First-principles data

crystal	symmetry	system	theory	result
BaNi2P3	P21/c	-	r2SCAN meta-GGA	calculated bandgap energy 0.00 eV
HgMg₃Te₆Zn₂	P3m1	-	r2SCAN meta-GGA	calculated maximum gap around the Fermi energy 1.140 eV; calculated E_gap (HOMO-LUMO) 1.140 eV
Mn₃Se₂Sn₂	R3̄m	substitutional Sb impurity at the Sn site (12-fold site), substituted fraction x = 1/8	r2SCAN meta-GGA	electronic density of states near the Fermi level (within about 0.4 eV) 0.578 states/eV per atom; degree of spin polarisation around EF -2.65 %; net spin magnetization integrated over the cell 31.96 μ_B; highest spin moment of any atom 2.890 μ_B
NiAu4Cu5	P4/mmm	(110) surface, 6.2 Å film	EAM (force field)	γ_surf 1.37 J/m²